crystal & functional & result \\
\hline
β-Al0.25In0.25Ga1.5O3–β-(AlxGa1−x)2O3 (x = 0.125) heterointerface, (−201) orientation, at the in-plane lattice constant of β-Ga2O3 & a dielectric-dependent hybrid + SOC & conduction band offset ΔEc (positive if lower in β-Al0.25In0.25Ga1.5O3) 0.0913 eV; computed band gap of β-Al0.25In0.25Ga1.5O3 5.05 eV; computed band gap of β-Al0.25Ga1.75O3 5.25 eV \\
Ge1−xSnx (x = 0.125)–Si1−xGex (x = 0.53125) heterointerface, (001) orientation, at the in-plane lattice constant of Si0.5Ge0.5 & HSE06 + SOC & conduction band offset ΔEc (positive if lower in Ge0.875Sn0.125) -0.0749 eV; valence band offset ΔEv (positive if lower in Si0.46875Ge0.53125) 0.746 eV; computed band gap of Si0.46875Ge0.53125 0.965 eV \\
β-(AlxGa1−x)2O3 (x = 0.25)–β-Al0.5In0.25Ga1.25O3 heterointerface, (010) orientation, at the in-plane lattice constant of β-Ga2O3 & a dielectric-dependent hybrid + SOC & conduction band offset ΔEc (positive if lower in β-Al0.5Ga1.5O3) -0.234 eV; computed band gap of β-Al0.5Ga1.5O3 5.44 eV; computed band gap of β-Al0.5In0.25Ga1.25O3 5.17 eV \\
InSb–AlSb heterointerface, (001) orientation, at the in-plane lattice constant of In0.375Al0.625Sb & HSE06 + SOC & conduction band offset ΔEc (positive if lower in InSb) 0.644 eV; valence band offset ΔEv (positive if lower in AlSb) 0.519 eV; computed band gap of InSb 0.117 eV; computed band gap of AlSb 1.28 eV \\
In0.8125Ga0.1875As/InAs0.375P0.625 on GaSb(001) & HSE06 + SOC & conduction band offset ΔEc (positive if lower in In0.8125Ga0.1875As) 0.273 eV; valence band offset ΔEv (positive if lower in InAs0.375P0.625) 0.190 eV; computed band gap of In0.8125Ga0.1875As 0.221 eV; computed band gap of InAs0.375P0.625 0.684 eV \\
CdxMg1−xS (x = 0.9375)–HgxMg1−xS (x = 0.375) heterointerface, (001) orientation, at the in-plane lattice constant of Hg0.625Mg0.375S & HSE06 + SOC & conduction band offset ΔEc (positive if lower in Cd0.9375Mg0.0625S) 0.107 eV; valence band offset ΔEv (positive if lower in Hg0.375Mg0.625S) 0.0128 eV; computed band gap of Cd0.9375Mg0.0625S 2.22 eV; computed band gap of Hg0.375Mg0.625S 2.34 eV \\
AlAs1−xSbx (x = 0.875)–AlxGa1−xSb (x = 0.0625) heterointerface, (001) orientation, at the in-plane lattice constant of Al0.0625Ga0.9375Sb & HSE06 + SOC & conduction band offset ΔEc (positive if lower in AlAs0.125Sb0.875) -0.391 eV; valence band offset ΔEv (positive if lower in Al0.0625Ga0.9375Sb) -0.475 eV; computed band gap of AlAs0.125Sb0.875 1.50 eV; computed band gap of Al0.0625Ga0.9375Sb 0.637 eV \\
AlAs1−xPx (x = 0.5625)–GaAs1−xPx (x = 0.4375) heterointerface, (001) orientation, at the in-plane lattice constant of GaAs & HSE06 + SOC & conduction band offset ΔEc (positive if lower in AlAs0.4375P0.5625) 0.411 eV; valence band offset ΔEv (positive if lower in GaAs0.5625P0.4375) -0.641 eV; computed band gap of AlAs0.4375P0.5625 1.90 eV; computed band gap of GaAs0.5625P0.4375 1.67 eV \\
Si1−xGex (x = 0.40625)–Si1−xGex (x = 0.6875) heterointerface, (001) orientation, at the in-plane lattice constant of Si & HSE06 + SOC & conduction band offset ΔEc (positive if lower in Si0.59375Ge0.40625) 0.110 eV; valence band offset ΔEv (positive if lower in Si0.3125Ge0.6875) -0.291 eV; computed band gap of Si0.59375Ge0.40625 0.831 eV; computed band gap of Si0.3125Ge0.6875 0.651 eV \\
InxGa1−xSb (x = 0.1875)–InxAl1−xSb (x = 0.375) heterointerface, (001) orientation, at the in-plane lattice constant of In0.25Al0.75Sb & HSE06 + SOC & conduction band offset ΔEc (positive if lower in In0.1875Ga0.8125Sb) 0.722 eV; valence band offset ΔEv (positive if lower in In0.375Al0.625Sb) 0.295 eV; computed band gap of In0.1875Ga0.8125Sb 0.232 eV; computed band gap of In0.375Al0.625Sb 1.25 eV \\
In0.0625Al0.9375As0.5Sb0.5–GaAs1−xSbx (x = 0.625) heterointerface, (001) orientation, at the in-plane lattice constant of InP & HSE06 + SOC & conduction band offset ΔEc (positive if lower in In0.0625Al0.9375As0.5Sb0.5) -0.357 eV; valence band offset ΔEv (positive if lower in GaAs0.375Sb0.625) -0.551 eV; computed band gap of In0.0625Al0.9375As0.5Sb0.5 1.56 eV; computed band gap of GaAs0.375Sb0.625 0.648 eV \\
InSb–AlSb heterointerface, (110) orientation, at the in-plane lattice constant of In0.625Ga0.375Sb & HSE06 + SOC & conduction band offset ΔEc (positive if lower in InSb) 0.554 eV; valence band offset ΔEv (positive if lower in AlSb) 0.510 eV; computed band gap of AlSb 1.18 eV \\